First-principles data

r2SCAN+U predicts that Mn₂MgGe₄O₁₂ (C2) has a number of electrons in occupied 2p states per O atom of 5.1 and an occupied O 2p band center relative to the valence band maximum of -3.57 eV.
r²SCAN predicts that MnCrMoTi (F4̄3m) has a number of electrons in occupied 3d states per Mn atom of 5.9 and a DOS-weighted average of E − EF over occupied Mn 3d states of -1.85 eV.
r2SCAN+U predicts that ULiSiO₅ (C2/c) has a number of electrons in occupied 2p states per O atom of 4.9 and an occupied O 2p band center relative to the valence band maximum of -3.05 eV.
r2SCAN+U+rVV10 predicts that (H3O)FeMo2O8·2H2O (P1) has a number of electrons in occupied 1s states per H atom of 0.4 and an occupied H 1s band center relative to the valence band maximum of -7.40 eV.
r²SCAN gives Ag₃Y₅ (P4/mmm) a number of electrons in occupied 4d states per Y atom of 2.1, a DOS-weighted average of E − EF over occupied Y 4d states of -1.37 eV, a number of electrons in occupied 4d states per Ag atom of 9.7 and a DOS-weighted average of E − EF over occupied Ag 4d states of -5.20 eV.
r²SCAN predicts that Na3GaRh2O6 (C2/m) has a number of electrons in occupied 2p states per O atom of 5.0 and an occupied O 2p band center relative to the valence band maximum of -3.93 eV.
r2SCAN+rVV10 predicts that BeYRbTe₃ (Cmcm) has a number of electrons in occupied 4p states per Rb atom of 6.0, an occupied Rb 4p band center relative to the valence band maximum of -11.25 eV, a number of electrons in occupied 4d states per Y atom of 1.8, a number of electrons in occupied 5s states per Te atom of 1.7, an occupied Te 5s band center relative to the valence band maximum of -10.52 eV and a number of electrons in occupied 5p states per Te atom of 4.6.
r2SCAN+U gives HgCu₂CaBa₂O₆ (Hg1212) a number of electrons in occupied 2p states per O atom of 5.3 and an occupied O 2p band center relative to the valence band maximum of -2.63 eV.
r²SCAN gives Ti2VAl (P4/mmm) a number of electrons in occupied 3d states per Ti atom of 3.0, a DOS-weighted average of E − EF over occupied Ti 3d states of -1.59 eV, a number of electrons in occupied 3d states per V atom of 3.9, a DOS-weighted average of E − EF over occupied V 3d states of -1.64 eV, a number of electrons in occupied 3p states per Al atom of 2.6 and a DOS-weighted average of E − EF over occupied Al 3p states of -2.77 eV.
r2SCAN+rVV10 predicts that C11H20AuClN2 (C2/c) has a number of electrons in occupied 2p states per C atom of 2.9, an occupied C 2p band center relative to the valence band maximum of -4.45 eV, a number of electrons in occupied 3p states per Cl atom of 5.6 and an occupied Cl 3p band center relative to the valence band maximum of -1.63 eV.
r²SCAN gives Ti4MnGa3 (Pmm2) a number of electrons in occupied 3d states per Ti atom of 2.9, a DOS-weighted average of E − EF over occupied Ti 3d states of -1.47 eV, a number of electrons in occupied 3d states per Mn atom of 5.7, a DOS-weighted average of E − EF over occupied Mn 3d states of -2.68 eV, a number of electrons in occupied 4s states per Ga atom of 1.1 and a DOS-weighted average of E − EF over occupied Ga 4s states of -6.91 eV.
r²SCAN predicts that rock-salt ScP has a number of electrons in occupied 3d states per Sc atom of 1.8, a number of electrons in occupied 3p states per P atom of 4.1 and a DOS-weighted average of E − EF over occupied P 3p states of -2.57 eV.